Simulation summary

[AM05] kesterite copper zinc tin sulfide, biaxially strained by +3% in the (001) plane: calculated band-gap energy = 0.24 eV
[SevenNet-l3i5 (machine-learned potential)] cubic nickel rhodite (remark: not the ground state): min. optical phonon freq. at Γ (imag. as negative) = 97.68 1/cm
[SevenNet-l3i5 (machine-learned potential)] Zr3TiO6S2 (Pm) (remark: without LO-TO splitting): highest-frequency Γ mode without LO–TO splitting = 706 1/cm
[MACE-MPA-0 (machine-learned potential)] Cd2SbTaAs4 (Pmm2): Hill-averaged shear modulus GH = 7.32 GPa, modulus of elasticity (Hill average) = 20.96 GPa, Voigt-Reuss-Hill Poisson ratio ν_VRH = 0.431, longitudinal acoustic velocity (polycrystalline average) = 3.179 km/s, transverse sound velocity vt of the polycrystalline aggregate = 1.107 km/s, Debye characteristic temperature from elastic data = 122.3 K
[DFT (PBEsol)] NbWS4, two-dimensional crystal: vacuum work function = 5.96 eV
[DFT (PBEsol)] BaCaZr2O6 (Fm-3m): cell volume per atom = 14.2 Å^3/atom
[r2SCAN meta-GGA] B2 TiRu (Pm-3m): elastic stiffness constant C44 = 93.38 GPa, melting point = 2482 K, Voigt-Reuss-Hill Poisson ratio ν_VRH = 0.280, longitudinal acoustic velocity (polycrystalline average) = 6.747 km/s, transverse sound velocity vt of the polycrystalline aggregate = 3.728 km/s, Debye characteristic temperature from elastic data = 507.5 K [lab value: melting point 2120 °C, or 2393 K (CsCl type)]
[r2SCAN meta-GGA] GaBNP (Pmn2_1): a = 3.195 Å, b-axis lattice constant = 5.545 Å, cell parameter along the c axis = 5.288 Å, mass per unit volume = 4.449 g/cm^3, ⟨dNN⟩ = 1.772 Å
[DFT (PBEsol)] Cs4TiSnCl12 (P4/mmm): E_f = -1.78 eV atom⁻¹
[optB86b-vdW] Sn3SiO8 (Pmm2): direction-averaged hole mass mh (harmonic mean) = 1.663 m0
[PBE0@PBE] ZrGeTe4 (Cmc2_1): calculated minimum direct energy gap = 1.362 eV
[DFT-LDA] Ga3Te2S (P-3m1) (remark: doubtful: it includes the strain energy of another functional's geometry): E_f = -0.29 eV atom⁻¹